Computed values

According to LDA (VWN), Mn₃Co₂Pt₃Ni₄ intermetallic (P2/m, monoclinic) ([100], [010] shear strain component = +2.25%) has a magnetization M of 1.2 μB per atom. At the r2SCAN level, USSe (Pnma) (+1% uniaxial strain along [100]) shows a magnetization M of 0.7 μB per atom. Experiment gives unstrained USSe (PbCl2 type, Pnma) a saturation moment per atom of 0.333 μB. At the TASK level, IrNi₄ intermetallic (I4/mmm, tetragonal) shows a magnetization M of 0.7 μB per atom. At the r2SCAN level, Mn2Ir4InAl (P4/mmm) shows a magnetization M of 1.0 μB per atom. According to r2SCAN, FeCoNi14 (Amm2) has a magnetization M of 0.9 μB per atom. At the LDA level, V₂S₃Se (P3m1, trigonal) (with the lattice vectors of Cr₂S₃Se) shows a magnetization M of 0.0 μB per atom. According to r²SCAN+rVV10, C4H12Br4FeAs (F-43m) (at 3 GPa) has a magnetization M of 0.2 μB per atom. According to MVS, VNi8 (I4/mmm) (remark: doubtful) has a magnetization M of 0.3 μB per atom. According to HSEsol, MgNi₅Sn intermetallic (P4/mmm, tetragonal) (with the lattice vectors of MgPd₅Sn) has a magnetization M of 0.6 μB per atom. According to OFR2, calcium molybdenum fluoride (CaMoF₆) (Fm3̄m, cubic) has a magnetization M of 0.2 μB per atom. According to r2SCAN, magnesium vanadium oxide (MgVO₃) (Cmcm, orthorhombic) has a magnetization M of 0.2 μB per atom. At the LAK level, Mo₃TaSe₆Te₂ (P3m1, trigonal) shows a magnetization M of 0.1 μB per atom. At the TASK level, CrRbSe₂O₈ (P3̄, trigonal) shows a magnetization M of 0.2 μB per atom. At the r²SCAN+rVV10 level, MnCoNiAu6 (Cm) shows a magnetization M of 0.8 μB per atom. At the rev-vdW-DF2 level, vanadium tin platinum selenide (VSn₂PtSe₈) (P3̄m1, trigonal) shows a magnetization M of 0.1 μB per atom. At the HSE06 level, copper aluminum fluoride (CuAlF₆) (P3̄, trigonal) (biaxially strained by -2.4% in the (0001) plane, cell otherwise fixed) (remark: doubtful) shows a magnetization M of 0.1 μB per atom. At the HSE06 level, barium iron tantalum oxide (Ba₃FeTa₂O₉) (P3̄m1, trigonal) (+3% (0001) biaxial strain) shows a magnetization M of 0.3 μB per atom. At the LDA (VWN) level, manganese nickel germanide (MnNiGe) (P6₃/mmc, hexagonal) (AFM ↑↑↓↓) shows a magnetization M of 0.0 μB per atom. At the mTASK level, LaCoZn₃ intermetallic (Pm3̄m, cubic) (pressurized to 15 GPa) (remark: doubtful) shows a magnetization M of 0.3 μB per atom. At the MS-B86bl level, CrGeAl₂ (I4/mmm, tetragonal) ([100], [001] shear strain component = +5.4%) shows a magnetization M of 0.0 μB per atom. According to PBEsol+SOC, 2H-copper(I) chromite (AFM ↑↑↓↓) has a magnetization M of 0.0 μB per atom. According to HSE06, barium hafnium manganese oxide (Ba₃HfMn₂O₉) (P3̄m1, trigonal) ([0001], [112̄0] shear strain component = +1.5%) has a magnetization M of 0.0 μB per atom. At the SCAN level, Co₂NiAl intermetallic (Fm3̄m, cubic) (uniaxially strained by +1.6% along [111], zero transverse strain) shows a magnetization M of 0.8 μB per atom. According to vdW-DF2, MnN₂Se₂ (P3̄m1, trigonal) (-1.5% (0001) biaxial strain) has a magnetization M of 0.5 μB per atom. According to HSE06, VPd₃ intermetallic (P6₃/mmc, hexagonal) (+0.75% (0001) biaxial strain) has a magnetization M of 0.5 μB per atom. According to r2SCAN, oxyvanite (trivanadium pentoxide) (pressurized to 2.5 GPa) has a magnetization M of 0.6 μB per atom. At the PBE0 level, CuS₂C₂O₆H₆ (P1̄, triclinic) shows a magnetization M of 0.1 μB per atom. According to N12, Au₂UB₂C (I4/mmm, tetragonal) has a magnetization M of 0.0 μB per atom. According to r2SCAN, Cr₅Te₆Se₂ (C2/m, monoclinic) has a magnetization M of 1.1 μB per atom. According to r2SCAN, WTi3O8 (Immm) has a magnetization M of 0.2 μB per atom. At the LDA+U level, barium cobalt mercury oxide (Ba₂CoHgO₄) (P2/m, monoclinic) shows a magnetization M of 0.4 μB per atom. At the HSE06 level, GaCo₂Ir₂Mn₂Si (P4̄m2, tetragonal) (+1.5% (001) biaxial strain) shows a magnetization M of 1.3 μB per atom.